DFT results

* Pt6Ca2Si3 [P31m, #157], neutral Si on the Pt site (Si_Pt) (10-fold site), 33-site supercell: DFT (PBEsol) density of states within about 0.4 eV of the Fermi level 0.426 states/eV per atom
* ScY3Ca4Te8 [R-3m, #166]: HSE06 hybrid DFT density of states within about 0.4 eV of the Fermi level 0.400 states/eV per atom
* Hf4Ti2SiGe3 [Cm]: HSE06 hybrid DFT density of states within about 0.4 eV of the Fermi level 0.420 states/eV per atom, energy of mixing from Hf2TiSi2 and Hf2TiGe2 in the C2/m structure -15.05 meV/atom
* AlTi2 [I4/mmm, #139], Al-site Pb (Pb_Al), 1 in every 9 substituted: r2SCAN meta-GGA density of states within about 0.4 eV of the Fermi level 0.869 states/eV per atom
* Pt7Nb [Fmmm, #69]: r2SCAN meta-GGA density of states within about 0.4 eV of the Fermi level 0.851 states/eV per atom
* Al2AgSc2 [P4/mbm, #127]: r2SCAN meta-GGA density of states within about 0.4 eV of the Fermi level 0.658 states/eV per atom
* TaHf2VC4 [R-3m, #166], Hf-site Nb (Nb_Hf), 1 in every 8 substituted: r2SCAN+SOC density of states within about 0.4 eV of the Fermi level 0.332 states/eV per atom
* CoRu5Ta2 [P4/mmm, #123]: DFT-LDA density of states within about 0.4 eV of the Fermi level 1.158 states/eV per atom
* NbMn4In [F-43m], neutral In vacancy, 24-atom cell: HSE06 hybrid DFT density of states within about 0.4 eV of the Fermi level 0.287 states/eV per atom, spin polarisation near the Fermi level 4.97 %, net spin moment of the cell 53.36 μB, largest spin moment on one atom 4.030 μB
* RhTi2 [I4/mmm, #139], Ti-site Lu (Lu_Ti), 1 in every 18 substituted: SOGGA density of states within about 0.4 eV of the Fermi level 0.714 states/eV per atom
* Zr2Ti4NbN7 [R-3m], O substituting for N (site 2 of 4), 14.3% O: DFT (PBEsol) density of states within about 0.4 eV of the Fermi level 0.425 states/eV per atom
* B2 PdCu [Pm-3m]: r2SCAN+rVV10 density of states within about 0.4 eV of the Fermi level 0.984 states/eV per atom
* HfSc2Pt2Ag3 [Amm2]: HSE06 hybrid DFT density of states within about 0.4 eV of the Fermi level 0.440 states/eV per atom, shear modulus (Hill average) 49.13 GPa, Young's modulus (Hill average) 128.1 GPa, highest zone-centre vibration of the computed cell 240.4 cm⁻¹, energy of mixing from Sc3Pt2Ag3 and Hf3Pt2Ag3 in the P-62m structure -5.174 meV/atom, Poisson's ratio (Hill average) 0.303
* Zr3CaN4 [P63/mmc, #194], neutral vacancy on the N sublattice (V_N) (next to 6 Zr), 48-site supercell: r2SCAN meta-GGA density of states within about 0.4 eV of the Fermi level 0.253 states/eV per atom
* W2Ir5Pt [Amm2], neutral W vacancy (site 1 of 2), 32-atom cell: DFT-LDA density of states within about 0.4 eV of the Fermi level 0.587 states/eV per atom
* Rh5TiAs [P4/mmm, #123]: HSE06 hybrid DFT density of states within about 0.4 eV of the Fermi level 0.502 states/eV per atom
* Au2Pt7Sr3 [C2/m, #12]: HISS density of states within about 0.4 eV of the Fermi level 0.393 states/eV per atom
* B2 VRu [Pm-3m], Pb substituting for Ru, 1 in 16: optB88-vdW density of states within about 0.4 eV of the Fermi level 1.611 states/eV per atom
* Ag4Ti3 [I4/mmm, #139], neutral vacancy on the Ag sublattice (V_Ag) (next to 9 Ag and 5 Ti), 35-site supercell: optB88-vdW density of states within about 0.4 eV of the Fermi level 0.722 states/eV per atom, spin polarisation near the Fermi level 5.88 %, net spin moment of the cell 3.612 μB, largest spin moment on one atom 0.822 μB
* Ga10NiLa2 [I4/mmm, #139]: r2SCAN meta-GGA density of states within about 0.4 eV of the Fermi level 0.255 states/eV per atom
* YZrSb [I4/mmm]: r2SCAN+D3(BJ)-ATM density of states within about 0.4 eV of the Fermi level 0.894 states/eV per atom
* RuZr2Ge2 [P4/mbm, #127]: DFT-LDA density of states within about 0.4 eV of the Fermi level 0.460 states/eV per atom
* 1T-TaS2: DFT-LDA density of states within about 0.4 eV of the Fermi level 0.469 states/eV per atom
* Hf5Si4 [P-31m, #162]: WC density of states within about 0.4 eV of the Fermi level 0.456 states/eV per atom
* In4Ag [I4/mmm, #139], neutral C interstitial (C_i), 25-site supercell: HSE06 hybrid DFT (remark: doubtful) density of states within about 0.4 eV of the Fermi level 0.311 states/eV per atom
* Pd6FeMg [P4/mmm, #123], Mg-site Ag (Ag_Mg), 1 in every 4 substituted: DFT (PBEsol) density of states within about 0.4 eV of the Fermi level 0.886 states/eV per atom, spin polarisation near the Fermi level -14.81 %, largest spin moment on one atom 3.243 μB
* Cu7Au5 [C2/m, #12]: MS1 density of states within about 0.4 eV of the Fermi level 0.290 states/eV per atom
* Ge4Si11C [Cm, #8], neutral vacancy on the Si sublattice (V_Si) (site 3 of 11), 32-site supercell: DFT-LDA density of states within about 0.4 eV of the Fermi level 0.161 states/eV per atom
* Mn2VNb [P4/mmm, #123], Mn-site Mg (Mg_Mn), 25% Mg-doped: HSE06 hybrid DFT density of states within about 0.4 eV of the Fermi level 0.466 states/eV per atom
* ZrCo3B2 [R-3m]: OFR2 density of states within about 0.4 eV of the Fermi level 0.547 states/eV per atom
* Cs2CuAgCrTe4 [Cm]: DFT (PBEsol) density of states within about 0.4 eV of the Fermi level 0.402 states/eV per atom, spin polarisation near the Fermi level 21.82 %, largest spin moment on one atom 3.062 μB, energy of mixing from Cs2Cu2CrTe4 and Cs2Ag2CrTe4 in the C2/m structure 10.43 meV/atom
* Ir4La2SbAs3 [P-4m2, #115], neutral vacancy on the Ir sublattice (V_Ir) (site 2 of 3), 30-site supercell: DFT (PBEsol) density of states within about 0.4 eV of the Fermi level 0.507 states/eV per atom